Computed values

[rVV10] Mg4ZrN4 (P-43m), +0.5% biaxial strain in the (001) plane: average electron effective mass = 0.38 m₀
[DFT-PBEsol] Sc3In2AlN6 (P3m1), +1.5% biaxial strain in the (0001) plane: average electron effective mass = 0.38 m₀
[DFT-PBEsol] cubic perovskite SrZrO3, at 5 GPa: average electron effective mass = 0.46 m₀
[DFT-PBEsol] LiBiBr4, nanosheet, +0.5% biaxial strain in its plane: average electron effective mass = 0.38 m₀
[DFT-PBEsol] MgZnO2 (P3m1): average electron effective mass = 0.28 m₀
[GLLB-SC] MgZnSSe (P3m1): average electron effective mass = 0.21 m₀
[WC] Mo2SSe2Te (P3m1), +1.5% biaxial strain in the (0001) plane: average electron effective mass = 0.65 m₀
[DFT (r2SCAN)] Cd3ZnPbSeTe4 (C222): average electron effective mass = 0.20 m₀